We ran r²SCAN on a Cs2Ga2As2O(110) slab (space group C2/m) (thickness t = 3.8 Å) and found that its conduction band minimum below the vacuum level is 1.50 eV. We ran r²SCAN on the neutral V_Ga defect (site 1 of 4) in Ga2Al2As3Sb (space group Cm) (supercell size: 48 atoms) (remark: doubtful: the moment doesn't fit the electron count, so bands are partly filled on this k-mesh) and found that its total magnetization of the cell is 2.114 μB and its maximum local spin moment is 0.321 μB.